Crystal & Space group & Case & Functional & Remark & Result \\
\hline
octafluorocyclobutane adsorbed on bare GaN(10-10) & - & not dissociated, surface concentration 1.01E14 cm-2 & r²SCAN+rVV10 & - & net Bader charge on the adsorbate -0.06 e; vacuum level shift on adsorption -0.13 eV \\
Ge diffusion along the coincidence interface of Ir(111) with Ti-terminated TiN(111) & - & matched at 16:13 surface cells, rotated by 13.9°, TiN strained by 0.8% and 0.8% & PBEsol & the same calculation in r2SCAN missed its lab check; an idealized interface; metastable, as the host can rebuild around the defect & activation energy including any defect formation (along [-101]) 3.73 eV; activation energy including any defect formation (along [1-21]) 3.73 eV; activation energy in the easiest direction minus the bulk's -0.14 eV; activation energy in the easiest direction minus the bulk's, plus the segregation energy -0.38 eV \\
cubic SrTiO3 & Pm-3m & Rh on Ti's site & r²SCAN with HSE06 band edges & a further charge may be stable & highest stable charge 2 e; lowest stable charge -1 e \\
SiO2 & P41212 & α-cristobalite structure, in shear on (010) along [100], other stresses relaxed & RPBE & - & true shear stress (at 1.4% shear strain) 0.39 GPa; true shear stress (at 3.5% shear strain) 0.97 GPa; true shear stress (at 7% shear strain) 1.93 GPa; true shear stress (at 10.5% shear strain) 2.87 GPa; true shear stress (at 14% shear strain) 3.79 GPa; true shear stress (at 17.5% shear strain) 4.69 GPa \\
ordered Hf$_{0.5}$Zr$_{0.5}$O$_2$ & Pc, monoclinic & Ga$_{Hf}$-W$_{Hf}$ complex, polar orthorhombic phase, Hf and Zr in alternate (001) planes, charge 0, spin 1/2, about C1 symmetry, nucleus: Zr with 7 O at 2.02 to 2.32 Å, 3.46 Å from the atom with the most spin & r²SCAN on HSE06 geometries & - & net spin on the atom (in its Voronoi cell) 0.005 electrons \\
rutile GeO$_2$ & P4$_2$/mnm, tetragonal & Ru$_{Ge}$ center, charge +1, spin 3/2, about D2h symmetry, nucleus: Ge with 6 O at 1.85 to 1.91 Å, 2.93 Å from the atom with the most spin, mean of 2 alike & PBEsol on HSE06 geometries & not a gapped ground state in this method & quadrupole coupling eQVzz/h of ⁷³Ge 12.8 MHz; net spin on the atom (in its Voronoi cell) 0.014 electrons \\
cubic Ge & Fd-3m, cubic & substitutional Co on the Ge site at a perfect screw dislocation, Burgers vector 1/2⟨110⟩, line along ⟨110⟩, core structure: glide set, reconstructed with a double period, one defect per 16.1 Å of line & r2SCAN & this method missed its lab check in Si & binding energy to the dislocation (positive if they attract, charge 0) 0.71 eV; binding energy to the dislocation (positive if they attract, charge -1) 0.70 eV \\
tetragonal ZrSiO$_4$ & I4$_1$/amd, tetragonal & N$_{O}$ center, total spin moment of 0 μB in the +5 charge state and 1 μB in the +4 charge state, with a metastable structure in the +4 charge state & DD-r²SCAN & it has rearranged away from the named sites; the same atoms are lower as another defect; a lower electronic state was found; an unsure charge correction; one vibration describes it poorly; such values missed their lab check & Huang Rhys factor (charge +5, from the geometry of charge +4) 53; effective phonon energy (charge +5, along the +5/+4 configuration coordinate) 69 meV; Huang Rhys factor (charge +4, from the geometry of charge +5) 6.9; effective phonon energy (charge +4, along the +5/+4 configuration coordinate) 63 meV; emission width at 0 K (electron capture at charge +5) 0.41 eV \\
monoclinic HfO$_2$ & - & Nb$_{Hf}$-Y$_{Hf}$ complex, charge -1, spin 1/2, about C1 symmetry, nucleus: O with 3 Hf at 2.10 to 2.28 Å and 1 Nb at 2.22 Å, 2.22 Å from the atom with the most spin & r²SCAN on HSE06 geometries & the sign means little, as η is near 1 & quadrupole coupling eQVzz/h of ¹⁷O 1.07 MHz \\
amorphous InGaZnO$_4$ with a surface OH density of 6.9 nm⁻² & - & reaction O-InEt2* + H2O → O-InEt(OH)* + C2H6 (co-reactant's ligand exchange; following O-H* + InEt3 → O-InEt2* + C2H6; the grafted In is bonded to two O of the surface), 1.16 nm² surface cell & HSE06-D3(BJ)//r²SCAN+rVV10 & not checked against measurements; one patch of a glass that a learned potential made & adsorption energy before reaction (negative if bound) -0.80 eV; reaction energy (from the separated reactants to the separated products, at the best site found) -0.98 eV \\
wurtzite AlN & P6$_3$mc, hexagonal & Be$_{Al}$-Hf$_{Al}$ complex, charge -1, spin 1/2, about C1 symmetry, nucleus: Al with 4 N at 1.87 to 1.90 Å, 3.35 Å from the atom with the most spin & HSE06 & the isotropic part lacks core polarization & isotropic ²⁷Al hyperfine coupling a 41.2 MHz; axial ²⁷Al hyperfine coupling b (A∥ = a + 2b) 2.09 MHz \\
gas-phase protolysis Co(EtCp)2 + N2H4 → Co(NH2NH)(EtCp) + EtCpH & - & EtCpH: 1-ethylcyclopentadiene & r²SCAN-D4//ωB97X-D3(BJ) & the same calculation in ωB97M-V missed its lab check on transition metals' reaction enthalpies & reaction enthalpy at 298 K 101.3 kJ/mol \\
amorphous multicomponent oxide with In, Ga and Zn cations in a mole ratio of 2:1:3 & - & Zn atom (neighbours O at 1.87, 1.94, 1.97 and 2.03 Å; nearest metal Zn at 2.77 Å; 3.44 Å from the defect) at an O vacancy (charge +2; the missing O was bonded to 1 In and 3 Zn; nearest metals Zn at 1.9 Å, Zn at 2.1 Å, In at 2.5 Å, Zn at 2.6 Å and Zn at 3.1 Å) & HSE06 ΔSCF on r²SCAN geometries & not checked against measurements; a learned potential made the glass; without the cell's charged background, about 0.2 eV higher per unit of positive charge & core-level Zn 2p binding-energy shift (relative to its element's mean in the defect-free film) -0.39 eV \\
bare β-Ga2O3(010) & - & C atom (in C2H5; bonded to 3 H and C) of reacted ZnEt2 (split into C2H5Zn (on Ga and O) and C2H5 (on Ga)), coverage 0.73 per nm² & r²SCAN on r²SCAN+rVV10 geometries & the surface is metastable, as it has a lower form; other products may be lower & Bader charge of C (ground state) 0.02 e; Bader charge of C (with the core hole, counting its charge) -1.09 e; adsorbate's gain of Bader electrons with the core hole (which overstates the charge transfer) 0.24 \\
Si(100)(2×1)-I, one I atop each dimer atom & - & etch step (*Si)2(*SiI)SiI + Br(g) → (*Si)2SiIBr + *SiI• (Br• breaking the Si-Si dimer bond), surface unit cell of 1.18 nm² & RPBE//r²SCAN+rVV10 & r2SCAN+rVV10 missed its lab check on barriers; includes the strain of a crowded layer; semilocal DFT tends to lower or remove radicals' barriers & activation barrier (from the adsorbed state) 1.55 eV; reverse barrier (from an intermediate) 0.21 eV; overall barrier (largest rise from any state to a later one) 1.63 eV \\
step in which adsorbed CH$_3$OH and adsorbed F react to give adsorbed CH$_3$O and adsorbed HF on Ir(100) & - & - & RPBE//rev-vdW-DF2 & a lower minimum lies just before the saddle; the top lies below the separated reactants or products & activation barrier from the separately adsorbed reactants -0.14 eV \\
TiC & Fm-3m & O migration by the interstitial mechanism, at rest O takes a site of C and pushes that atom out & r2SCAN & not checked against measurements; a lower path may have been missed & migration barrier for diffusion in three dimensions (without zero-point energy) 4.30 eV; migration barrier for diffusion in three dimensions (with zero-point energy) 4.29 eV \\
As substituting for Ga near the interface of HfO$_2$ on GaAs(110) & - & 7.1 Å deep in GaAs at the lower interface 2, GaAs(110)/HfO$_2$, 4 As neighbours & HSE06 & one site in one model; this method missed its lab check & effective correlation energy U (charge +1) 0.37 eV; effective correlation energy U (charge 0) 0.81 eV; effective correlation energy U (charge -1) -0.21 eV \\
TiN(111) with a full layer of O where the next N would be and H on 1/3 of those O & - & band of the Si-O stretch of O bonded to Si and three Ti (mixed with the symmetric Ti-O stretch of O bonded to Si and three Ti; one mode per cell) at the reacting site after the step O-H* + SiMe3(NMe2) → O-SiMe3* + HNMe2, 0.9 nm² supercell & PBEsol & an idealized termination; the product may have lower forms & mean length of the stretching bonds 1.733 Å \\
rearranged form of bare β-Si3N4(0001) & - & one impact of a neutral 15 eV Ar atom, incident along the normal, aimed at a point 0.1 Å from the highest atom, which is N, on a line that passes 0.10 Å from N at the top and 1.47 Å from Si 0.6 Å below the top, slab at 0 K, depths below the host's highest atom, negative above it & r²SCAN molecular dynamics & one trajectory, not a mean & gain in potential energy (at 1.3 fs) 0.00 eV; gain in potential energy (at 8.9 fs) 0.21 eV; gain in potential energy (at 16.8 fs) 1.83 eV; gain in potential energy (at 25.9 fs) 5.98 eV; gain in potential energy (at 50.4 fs) 10.56 eV; gain in potential energy (at 92.4 fs) 8.17 eV \\
the reaction Ru(cymene)(tmm)* → Ru(cyclo[C(C(CH3)2)CHCHC(CH3)CHCH])(tmm)* + H* on Ru(0001) precovered with 7.5 O per nm² & - & 1.59 nm² cell, cymene: p-cymene, tmm: trimethylenemethane & harmonic transition-state theory on r²SCAN+rVV10//rev-vdW-DF2 & the same calculation in rev-vdW-DF2 missed its lab check on clean surfaces' barriers; the barrier may be too high, as the path starts above the reactants' lowest state; may be too fast, as any rise to the separated fragments isn't counted & log10 of the forward rate constant in s⁻¹ (200 °C) 1.7; log10 of the forward rate constant in s⁻¹ (300 °C) 3.6; log10 of the forward rate constant in s⁻¹ (400 °C) 4.9 \\
amorphous In-Ga-Zn oxide (In:Ga:Zn = 2:1:2) & - & Ga atom (bonded to 4 O; 3.42 Å from the defect) at interstitial H (charge +1; as a hydroxyl; nearest metals In at 2.5 Å, In at 2.5 Å, In at 2.7 Å, Zn at 3.0 Å and In at 3.3 Å) & HSE06 on r²SCAN geometries & such values missed their lab check; a learned potential made the glass & quadrupole coupling C_Q of ⁷¹Ga 8.2 MHz \\
clean (0001) surface of titanium & - & surface Ti atom (bonded to 9 Ti, and to N of the adsorbate; level with the adsorbate-free surface's top heavy atom; one of 2 alike) beside the adsorbed product of the step NH3 → NH2* + H* (NH3 dissociates at a bond to H), adsorbate coverage of 0.84 per nm² & r²SCAN ΔSCF on r²SCAN+rVV10 geometries & its lab check passed, but had no case like this; the product may have lower forms & core-level Ti 2p3/2 binding energy (from the Fermi level, calibrated to one measured line) 453.76 eV; core-level Ti 2p3/2 binding-energy shift (relative to the substrate's own line) 0.03 eV; initial-state part of the Ti 2p3/2 shift (relative to the substrate's own line) 0.21 eV; final-state (screening) part of the Ti 2p3/2 shift (relative to the substrate's own line) -0.18 eV \\
interstitially incorporated Nb in amorphous Ti$_{35}$Al$_{15}$N$_{50}$ & - & initial guess: largest voids, structure relaxed, mean across sites & RPBE on r²SCAN geometries & not checked against measurements; a learned potential made the glass; an estimate, as the glass settled further at some sites & solution energy (against bulk Nb) 0.52 eV \\
fluorine substituting for oxygen in amorphous indium gallium oxide with In:Ga = 2:1 & - & O site, d(O–Ga) = 1.87, 1.89 Å and d(O–In) = 2.41, 2.47 Å in the pristine structure & HISS & a learned potential made the glass; not checked against measurements; one site in one model; one of its charges may have a lower form; includes a lasting rearrangement of the glass & transition level below conduction band (+1/-1) -0.03 eV \\
amorphous In-Ga-Zn oxide (In:Ga:Zn = 3:2:1) & - & O atom (bonded to 3 In and 1 Zn at 2.11 to 2.15 Å), defect-free, quenched sample 4 & LAK on r²SCAN geometries & such values missed their lab check; a learned potential made the glass & quadrupole coupling C_Q of ¹⁷O 2.61 MHz \\
gaseous RhCp(vtms)(CO) & - & name: carbonyl(cyclopentadienyl)(vinyltrimethylsilane)rhodium & binary-encounter-Bethe (BEB) theory on G0W0 levels//ωB97X-D3(BJ) & not checked against measurements & peak total electron-impact ionization cross section 40.9 Å²; electron energy at the peak of the ionization cross section 72 eV \\
reaction Al(dmap)I* → AlI* + dmap* on Al-terminated NiAl(100) & - & dmap: 1-dimethylamino-2-propoxide & optB88-vdW//rev-vdW-DF2 & this method puts whole depositions too far uphill & reaction energy (each species adsorbed separately) -0.20 eV \\
amorphous TiSi2O6 & - & reaction Si-O + NH3 → Si-NH2 + H-O of one molecule with one Si-O bond, at one 1.66 Å bond picked for a low transition state, with the attacked Si bonded to 4 O, and the leaving O to 1 Si and 1 Ti at an angle of 142° to the bond & r²SCAN+rVV10 & a learned potential made the glass; other bonds change too; counted from a lower form of the glass & zero-point correction to the energy of the molecule beside the bond before it reacts (relative to the free gas and the empty glass) 0.15 eV; zero-point correction to the reaction energy (from the free gas and the empty glass) 0.10 eV \\
perovskite CaTiO3 with 1 Bi for Ca and 1 K for Ca in 8 formula units & - & lowest arrangement found, stress-free, space group Pm, pseudocubic axes a ≤ b ≤ c & LDA & not checked against measurements; the perovskite cell's tilts and polarity may come from its cation order; functionals give different space groups; includes local shifts around the defects & mean polar displacement of Ti along a 0.000 Å; mean polar displacement of Ti along b 0.057 Å; mean polar displacement of Ti along c 0.154 Å \\
single SnSe$_2$ sheet on a polar monolayer Al$_2$Se$_3$ substrate of the α-In$_2$Se$_3$ structure type & - & 1×1 on 1×1 supercell, polar layer strained to match, polarization pointing away from SnSe$_2$, which sits on the sixfold-coordinated side & r²SCAN+rVV10 & not checked against measurements & valence band offset (SnSe2's edge minus the polar layer's) 0.713 eV; valence band edge of SnSe2 relative to the vacuum below the polar layer -4.402 eV; conduction band offset (SnSe2's edge minus the polar layer's) -0.310 eV; conduction band edge of SnSe2 relative to the vacuum below the polar layer -3.284 eV \\
thermal atomic layer deposition of Cu on Cu(111) using [CuCl]3 and CH$_3$CH$_2$OH & - & doses: 10 Pa for 2 s then 100 Pa for 10 s, with 5 s purges & a mean-field microkinetic model on RPBE//rev-vdW-DF2 (worse than guessing on published processes) & this model missed its lab check; growth may be false or begin too cold, as the functionals may put it too far downhill; no growth of Cu & net Cu growth per cycle (100 °C) 0.00 atoms/nm²; net Cu growth per cycle (200 °C) 0.00 atoms/nm²; net Cu growth per cycle (300 °C) 0.00 atoms/nm²; net Cu growth per cycle (400 °C) 0.00 atoms/nm² \\